DFT results

1. 4H-carborundum, P_C–Va_C pair, 4H polytype, charge 0, spin 1/2, on the hexagonal site of C and the quasi-cubic site of C, about Cs symmetry, nucleus: Si with 4 C at 1.88 to 1.89 Å, 3.11 Å from the atom with the most spin, mean of 2 alike: HSE06 hybrid DFT (remark: this charge is never the stable one; the isotropic part lacks core polarization) ²⁹Si isotropic hyperfine coupling constant -9.71 MHz, ²⁹Si dipolar hyperfine coupling T (A∥ = a_iso + 2T) -0.75 MHz
2. diamond cubic elemental silicon, Sn_Si–Feᵢ pair, charge +1, spin 3/2, about C2v symmetry, nucleus: Si with 4 Si at 2.35 to 2.39 Å and 1 Fe at 2.79 Å, 2.79 Å from the atom with the most spin: HSE06 hybrid DFT (remark: the isotropic part lacks core polarization) ²⁹Si isotropic hyperfine coupling constant -3.52 MHz, ²⁹Si dipolar hyperfine coupling T (A∥ = a_iso + 2T) 0.78 MHz
3. beta-trisilicon tetranitride [P6₃/m], Hᵢ, charge 0, spin 1/2, about C3h symmetry, nucleus: Si with 4 N at 1.73 to 1.74 Å, 3.96 Å from the atom with the most spin, mean of 6 alike: r2SCAN on HSE06 geometries (remark: this charge is never the stable one; the isotropic part lacks core polarization) ²⁹Si isotropic hyperfine coupling constant 0.60 MHz, ²⁹Si dipolar hyperfine coupling T (A∥ = a_iso + 2T) -0.21 MHz
4. α-quartz silicon(IV) oxide, Va_O–Va_O pair, charge +1, spin 1/2, about C1 symmetry, nucleus: Si with 3 O at 1.62 to 1.64 Å and 1 Si at 2.41 Å, 2.41 Å from the atom with the most spin: PBEsol on HSE06 geometries (remark: this charge is never the stable one; the isotropic part lacks core polarization) ²⁹Si isotropic hyperfine coupling constant -290 MHz, ²⁹Si dipolar hyperfine coupling T (A∥ = a_iso + 2T) -12.9 MHz